With r2SCAN+rVV10, we obtain for a surface O atom (bonded to 3 Hf, and to Mo of the adsorbate; 1.0 Å below the adsorbate-free surface's top heavy atom) beside the adsorbed product of the step O-H* + MoCl5 → O-MoCl4* + HCl on hydroxylated monoclinic HfO2 (-111) facet with 2.3 terminal OH and 2.3 μ-OH groups per nm² (adsorption density 0.76 nm⁻²) (remark: the product may have lower forms) a d_min(O–Hf) of 2.22 Å, a longest O-Hf bond distance of 2.40 Å and a distance from surface O to the bonded Mo atom of the adsorbate of 2.08 Å.